- Ta4Mo (R-3m), +1.5% uniaxial strain along [11-20]: HSE06 hybrid DFT volume 18 Å³/atom
- InPS3 (No. 12): r2SCAN+D3(BJ) energy of formation -0.3 eV/atom
- indium bismuth selenide InBiSe2 (No. 160): PET-OMAD-S (machine-learned potential) energy of formation -0.3 eV/atom
- TiNiGa (P-62m), +0.5% biaxial strain in the (10-10) plane: HSE06 hybrid DFT density of states within about 0.2 eV of the Fermi level 0.327 states/eV per atom, energy relative to the unstrained cell 0.466 meV/atom, mean in-plane stress, positive in tension 1.280 GPa